[PBEsol+D3(BJ)] B3 AlP, (001) biaxial strain, ε = -0.8%: electron effective mass = 0.31 m_e
[DFT (LDA)] CdBeSSe (space group R3m): volume per atom = 20 Å³/atom